Simulation summary

[CCSD(T)//PBE0-D3(BJ)] gas-phase reaction SiH3(NMe2) → SiH2 + HNMe2 (remark: not checked against measurements): reaction enthalpy change, ΔH_rxn (298 K) = 271.5 kJ mol⁻¹
[r2SCAN-D4//ωB97X-D3(BJ)] gas-phase abstraction Pt(MeCp)(CH3)3 + OH → Pt(MeCp)(CH2)(CH3)2 + H2O (remark: the same calculation in ωB97M-V missed its lab check on transition metals' reaction enthalpies): enthalpy change from reactants to products at 298 K = -83.6 kJ mol⁻¹